HSE06+SOC run on Sr2SnTe3 (Immm), holes finished: 900 K Seebeck coefficient when doped to 1e+18 carriers per cubic centimeter = 702 μV/K, 900 K Seebeck coefficient when doped to 1e+19 carriers per cubic centimeter = 504 μV/K, 900 K Seebeck coefficient when doped to 1e+20 carriers per cubic centimeter = 304 μV/K, 900 K Seebeck coefficient when doped to 1e+21 carriers per cubic centimeter = 99 μV/K
r²SCAN run on gahnite (zinc aluminate) finished: fixed-lattice el-ph contribution to dE_g/dT at 300 K = -0.38 meV/K, explicit (electron-phonon) part of the zero-point shift of E_g = -505 meV, constant-volume vibrational band-gap renormalisation at 300 K = -554 meV
HSE run on CdCoF6Li (C2/c, monoclinic) finished: optical permittivity ε_opt = 2.48, refractive index n = 1.57, refractive index anisotropy (Δn) = 0.017, sub-bandgap reflectance = 0.050, electronic dipole polarizability = 8.41 Å³ per formula unit
r²SCAN+rVV10 run on GeSe4Y2 (Fd-3m, cubic) finished: constant-volume specific heat (Cv, 298 K) = 0.297 J/(g K)